First-principles data

## monoclinic Ba5 S2 Se2 Te1 in Cm
DFT (PBEsol) results
Ba5Se4Te–Ba5S4Te mixing energy (I4/m endmembers as reference): 3.501 meV per atom

## monoclinic Ba5 S3 Se1 Te1 in Cm
PBE0 results
remark: doubtful: it includes the strain energy of another functional's geometry
Ba5Se4Te–Ba5S4Te mixing energy (I4/m endmembers as reference): 2.708 meV per atom